Computed values

With rev-vdW-DF2 with HSE06 band edges, we obtain for Sn_Ga in cubic ordered Ga0.875Al0.125As (F-43m, #216) (ordered alloy, Wyckoff position 4a, coordinated by 4 As at an average distance of 2.46 Å, chemical potentials referenced to the elemental phases) (remark: not checked against measurements) a formation energy with Fermi level in mid gap of 0.94 eV and a most stable charge with Fermi level in mid gap of 1 e.
Calculations on Ru(CO)5 adsorbed on Ru(0001) with optB88-vdW//rev-vdW-DF2 (remark: the same calculation in rev-vdW-DF2 missed its lab check on binding energies; a ligand is bound by another atom than usual; some starts fell apart, so it may be short-lived) yield a harmonic free energy of adsorption at 10 Pa (200 °C) of -2.83 eV, a harmonic free energy of adsorption at 10 Pa (300 °C) of -2.51 eV and a harmonic free energy of adsorption at 10 Pa (400 °C) of -2.19 eV.
With r2SCAN ΔSCF on HSE06 geometries, we obtain for an O atom (bonded to 1 Ga at 1.89 Å, 2 Zn at 2.05 to 2.06 Å and 1 In at 2.29 Å; 2.5 Å from the defect's centre; 5.7 Å into the amorphous InGaZnO4 from the other interface) at an O vacancy (charge 0; 6.4 Å into the amorphous InGaZnO4 from the interface) in a stack of a-Al2O3/a-InGaZnO4 stack (remark: atoms' shifts narrowly missed their lab check; one small model of the interface) a core-level O 1s binding-energy shift (relative to the same atom without the defect) of 0.24 eV.
Calculations on a C atom (bonded to 2 C and Co, and to Cu of the surface) of intact adsorbed dicobalt hexacarbonyl tert-butylacetylene on bare Cu(111) (coverage 0.67 per nm²) with r2SCAN+rVV10 (remark: partly dissociated, with a bond stretched by over 18%) yield a shortest bond length C-C of 1.43 Å, a longest bond length C-C of 1.56 Å, a bond length C-Co of 2.00 Å, a bond length C-Cu (to the surface) of 2.07 Å and a height above the adsorbate-free surface's top heavy atom of 2.2 Å.
Calculations on an ordered monolayer of the alcohol C4H10O (R-OH → RO* + H*, R = butyl, H* on a surface anion) on bare tetragonal SrTiO3(001), TiO2-ended (4.95 molecules/nm², 3 per cell) with BEEF-vdW on rev-vdW-DF2 geometries (remark: not checked against measurements; protons moved, so the layer isn't quite the equation's product) yield a reaction energy per molecule (from the uncoated surface and the gas, negative if favourable) of -1.30 eV.
With PBEsol on r2SCAN geometries, we obtain for gold diffusion by exchange with a vacancy in cubic HfC (hafnium carbide) (Fm-3m, #225) (C-site species + V_C pair, chemical-potential range cut off by elemental precipitation or spontaneous vacancies, stability against other compounds not imposed) (remark: the same calculation in r2SCAN missed its lab check; diffusion in real samples may be far faster) an activation energy of diffusion with equilibrium vacancies (Hf-rich) of 3.62 eV and an activation energy of diffusion with equilibrium vacancies (C-rich) of 4.84 eV.
Calculations on a surface In atom (bonded to 3 As, and to N of the adsorbate; 0.2 Å below the adsorbate-free surface's top heavy atom) beside the adsorbed product of the step SiMe3(NMe2) → SiMe3* + NMe2* on clean InAs(110) (0.64 nm⁻² coverage) with r2SCAN on r2SCAN+rVV10 geometries (remark: the product may have lower forms) yield a Bader charge of In (ground state) of 1.03 e and a Bader charge of In (with the core hole, counting its charge) of 1.17 e.
Calculations on an ordered monolayer of the carboxylic acid C12H24O2 (R-COOH → RCOO* + H*, R = undecyl, H* on a surface anion) on clean rutile SnO2(110) slab with optB88-vdW on rev-vdW-DF2 geometries (remark: not checked against measurements; sensitive to the slab's thickness; a small difference, which magnifies errors) yield a reaction energy per added molecule (on going from 2.33 to 3.11 per nm², negative if favourable) of -3.0 eV.
Calculations on a Zn atom (bonded to 3 O; to 4 O without the defect; 3.47 Å from the defect) at an O vacancy (charge 0; the missing O was bonded to 2 In and 1 Ga; nearest metals In at 1.4 Å, Ga at 1.8 Å, In at 2.9 Å, In at 3.3 Å and Zn at 3.5 Å) in a-In–Ga–Zn–O with cation ratio In:Ga:Zn = 3:1:1 with r2SCAN (remark: not checked against measurements; a learned potential made the glass; includes a lasting rearrangement of the glass; with the core hole its sign may differ) yield an initial-state Zn 1s binding-energy shift (relative to its element's mean in the defect-free film) of 0.75 eV and an initial-state Zn 1s binding-energy shift (relative to the same atom without the defect) of 0.43 eV.
With r2SCAN, we obtain for the V_Sc–H_i center in bixbyite scandium oxide (defect charge -2, C1 point symmetry) a bond length H-O (at the defect) of 0.983 Å, a distance H···O (to the nearest acceptor that the defect's H faces) of 1.931 Å and a net spin moment of 0 μB.
Calculations on Os on C's site in C (Fd-3m) (charge -1, spin 1/2, about C3v symmetry, nucleus: C with 4 C at 1.52 to 1.55 Å, 4.03 Å from the atom with the most spin, mean of 3 alike) with HSE06 yield an isotropic ¹³C hyperfine coupling a of 24.4 MHz, an axial ¹³C hyperfine coupling b (A∥ = a + 2b) of 1.40 MHz, a net spin on the atom (in its Voronoi cell) of 0.013 electrons, a net s spin on the atom (in its PAW sphere) of 0.003 electrons and a net p spin on the atom (in its PAW sphere) of 0.007 electrons.
With r2SCAN+rVV10 with HSE06 band edges, we obtain for Nb_Al in cubic ordered AlSb0.75As0.25 (P-43m, #215) (alloy with an ordered atomic arrangement) a highest stable charge of 1 e and a lowest stable charge of 0.00 e.
With rev-vdW-DF2 with HSE06 band edges, we obtain for K_i in orthorhombic Si2CN4 (silicon carbodiimide nitride) (Aea2, #41) (chemical potentials referenced to the elemental phases) (remark: a lower state may be missing; not checked against measurements) a formation energy with Fermi level in mid gap of -0.93 eV and a most stable charge with Fermi level in mid gap of 1 e.
With LAK on r2SCAN geometries, we obtain for an In atom (bonded to 6 O; 3.27 Å from the defect) at an O vacancy with one H 2.0 Å away (charge -1; as H on metal; the missing O was bonded to 1 In and 2 Ga; the metals nearest to the vacant site are In at 1.5 Å, Ga at 2.0 Å, Ga at 2.6 Å, Zn at 3.3 Å and Ga at 3.4 Å) in a-In–Ga–Zn–O with cation ratio In:Ga:Zn = 2:3:1 (remark: such values missed their lab check, which had only other elements; a learned potential made the glass; it may ionize in a larger cell; metals trap two of the electrons, and in HSE06 such forms are almost never as stable as charge +1) a quadrupole coupling C_Q of ¹¹⁵In of -200 MHz.
Calculations on cubic ScN (scandium nitride) (Fm-3m, #225) ([110] tensile deformation with full transverse and shear relaxation) with RPBE (remark: past the first instability in r2SCAN) yield a true tensile stress (at 7.5% tensile strain) of 21.4 GPa, a true tensile stress (at 10% tensile strain) of 26.3 GPa, a true tensile stress (at 12.5% tensile strain) of 30.4 GPa, a true tensile stress (at 15% tensile strain) of 33.4 GPa, a true tensile stress (at 17.5% tensile strain) of 35.9 GPa and a true tensile stress (at 20% tensile strain) of 37.6 GPa.
Calculations on gaseous Co(C2Me2)(CO)2(NO) (name: (2-butyne)dicarbonyl(nitrosyl)cobalt) with binary-encounter-Bethe (BEB) theory on G0W0 levels//ωB97X-D3(BJ) (remark: not checked against measurements; spin-contaminated) yield a peak total electron-impact ionization cross section of 23.3 Å² and an electron energy at the peak of the ionization cross section of 90 eV.
Calculations on vanadium (V, which isn't a vacancy) on Al's site in rhombohedral LaAlO3 (R-3c) (net spin 1 μB at charge +1 and 2 μB at charge 0) with DD-r2SCAN (remark: the carrier changes its orbital on the way; such barriers missed their lab check, and real ones can be far lower) yield a Marcus capture barrier (electron capture at charge +1) of 1.13 eV and a Marcus capture barrier (hole capture at charge 0) of 0.84 eV.
With PBEsol with a finer k-mesh on r2SCAN+rVV10 geometries, we obtain for a shorted capacitor of polar (Pca21) Hf0.5Zr0.5O2 (001) between W(110) electrodes (8 cation planes thick, ordered alloy, bcc W strained to fit the film, abrupt single-domain model, polarization counted from cubic fluorite, with Nb in place of all the outermost cations and 1/2 O added for each outermost cation at its top interface, at the bottom electrode) (remark: the same calculation in r2SCAN+rVV10 missed its lab check; includes any change in the interface's bonding) a change in the electron barrier on polarization switching (pointing away from the electrode minus toward it) of -0.46 eV.
With r2SCAN+rVV10, we obtain for polar orthorhombic (Pca21) Hf0.5Zr0.5O2 with Ti on 12.5% of the cation sites ((111) film at +2% biaxial strain, one quasi-random Hf14Zr14Ti4O64 cell, uniform polarization reversal through the tetragonal structure) a mean travel of the anions relative to the cations of 0.467 Å and an effective charge of an anion over its travel of -1.94 e.
Calculations on one Ar atom in a-Zr2Al2O7 (at one cell's bottleneck, in a ring of 6 Zr and 6 O atoms, centred 1.05 Å from the nearest atom of the undisturbed glass, closest contact Ar to O 2.49 Å) with r2SCAN+rVV10 (remark: a learned potential made the glass; bonds of the glass change; one of the path's saddles is unconfirmed, so the barrier may be too low; a lower path may be missing) yield a length of the hop over the barrier of 3.2 Å, a largest net move of an atom of the glass in the hop over the barrier of 1.6 Å, a barrier of that single hop from its shallower side (at coarser settings) of 2.20 eV and a barrier of that single hop from its deeper side (at coarser settings) of 2.58 eV.
Calculations on P-4m2 Si3Ge with 1.9×10²⁰ B atoms/cm³ occupying 0.521% of the Si positions (ordered alloy, periodic array of neutral dopants, site next to 4 Si, undoped r2SCAN lattice, site symmetry -42m, no SOC) with TASK on r2SCAN geometries (remark: not checked against measurements; another form is close in energy, and other methods may prefer it) yield a number of free holes per dopant of 1.
With PBEsol, we obtain for CdTe (F-43m) (in uniaxial strain normal to (110), lateral lattice held) (remark: not checked against measurements; in r2SCAN an instability sets in before the peak) an ideal strength in uniaxial strain (first peak of the true stress) of 7.17 GPa and an engineering tensile strain at the peak stress of 21 %.
Calculations on gaseous ZrCl(OMe)3 (name: chlorotrimethoxozirconium) with binary-encounter-Bethe (BEB) theory on G0W0 levels//ωB97X-D3(BJ) (remark: not checked against measurements) yield an electron-impact ionization rate coefficient (Maxwellian electrons, kT = 2 eV) of 4.5e-16 m³/s, an electron-impact ionization rate coefficient (Maxwellian electrons, kT = 3 eV) of 4.1e-15 m³/s, an electron-impact ionization rate coefficient (Maxwellian electrons, kT = 5 eV) of 2.8e-14 m³/s and an electron-impact ionization rate coefficient (Maxwellian electrons, kT = 10 eV) of 1.5e-13 m³/s.
Calculations on F migration along the Ti-terminated Ir(111)/TiN(111) coincidence interface (16:13 surface unit cells, twist angle 13.9°, in-plane strain in TiN of 0.8% and 0.8%) with PBEsol (remark: the same calculation in r2SCAN missed its lab check; an idealized interface) yield an activation energy including any defect formation (along [-101]) of 2.10 eV and an activation energy including any defect formation (along [1-21]) of 2.10 eV.
With r2SCAN, we obtain for silicon diffusion by exchange with a vacancy in hexagonal HfB2 (hafnium diboride) (P6/mmm, #191) (Hf-site substitutional–vacancy pair, vacancy also on the Hf site) a Bader charge of Si (in the lowest state) of 1.43 e, a magnetic moment of Si (in the lowest state) of 0 μB, a relaxation volume (in the lowest state) of -2.5 Å³ and a shortest Si-B distance (in the lowest state) of 2.01 Å.
Calculations on an unsupported 6-cation-layer (100) slab cleaved from ferroelectric o-ZrO2 (Pca21) (polarization along c, H2O adsorbed on both sides, 1 per side per 26 Å² surface cell) with HSE06 on r2SCAN+rVV10 geometries (remark: not checked against measurements; the bare film is only metastable; sensitive to the arrangement of H) yield a change in ionisation energy from the bare film (from the bulk band edge, mean of both faces) of -0.60 eV.
Calculations on Mn on Ti's site in rutile TiO2 (P42/mnm) (charge +1, spin 2, about C1 symmetry, nucleus: Mn with 6 O at 1.86 to 1.96 Å, part of the defect and with the most spin) with DD-PBE0 on HSE06 geometries (remark: not checked against measurements; a lower, rearranged state exists) yield a quadrupole coupling eQVzz/h of ⁵⁵Mn of 10.3 MHz.
With PBEsol on HSE06 geometries, we obtain for an O vacancy (charge 0; 1.9 Å into the amorphous SiO2 from the interface; nearest its centre are Si at 1.2 Å, Si at 1.3 Å and O at 2.1 Å) in a stack of interface model of orthorhombic Hf0.5Zr0.5O2(100) on a-SiO2 (remark: atoms' shifts narrowly missed their lab check; one small model of the interface; the alloy is an ordered stand-in) an initial-state Si 2p binding-energy shift caused by the defect (one atom 3.6 Å from the defect's centre, the higher in value of 2 sorts there) of 0.15 eV and an initial-state O 1s binding-energy shift caused by the defect (mean over 2 atoms 3.9 Å from the defect's centre) of 0.00 eV.
With r2SCAN+rVV10, we obtain for a dangling bond on a Ga atom back-bonded to two As and one O, near the interface between Al2O3 and GaAs(001) terminated by Ga (0.5 Å into the GaAs from interface 2, the lower cation-terminated (001) face of GaAs against Al2O3, total charge 0, reaction: Ga• + H2 → Ga-H + H) (remark: one path at one site in one model; not checked against measurements) a reaction energy from separated reactants to separated products of 1.36 eV.
With rev-vdW-DF2//r2SCAN+rVV10, we obtain for the reaction H(surface) + HI(g) → I(surface) + H2(g) on 4H-SiC(0001)–H (one H per topmost Si) after I substitution at 12.2 sites per nm² (surface unit cell of 0.98 nm²) (remark: r2SCAN+rVV10 missed its lab check on metals; a rebuilt layer, which a real surface needn't reach; on the hexagonally stacked one of this polytype's two terraces) a mean reaction energy (from zero up to this coverage) of 0.66 eV and a mean reaction energy (from 9.2 per nm² up to this coverage) of 2.17 eV.
With PBEsol on HSE06 geometries, we obtain for the La_Hf–H_i center in tetragonal HfSiO4 (hafnium silicate) (I41/amd, #141) (charge +1, spin 1/2, about C1 symmetry, nucleus: O with 1 Si at 1.66 Å and 2 Hf at 2.19 to 2.30 Å, 2.24 Å from the atom with the most spin) (remark: the defect's images may have set the spin's place) an isotropic ¹⁷O hyperfine coupling a of -35.1 MHz, an axial ¹⁷O hyperfine coupling b (A∥ = a + 2b) of -51.1 MHz and a net spin on the atom (in its Voronoi cell) of 0.320 electrons.
With HSE06 (partly with r2SCAN force constants) + T-matrix and Boltzmann transport, we obtain for Cu_i in alpha-gallium oxide (R-3c, #167) (charge state +1, free-carrier scattering neglected, defect concentration 1 × 10²⁰ cm⁻³, directionally averaged) (remark: the same calculation in r2SCAN missed its lab check on dopants that give free carriers; the defect's scattering is probably a little low; rough, as an atom is too loosely held to be harmonic) a reduction of the lattice thermal conductivity at 300 K of 18 % and an added thermal resistivity at 300 K of 14 m K/kW.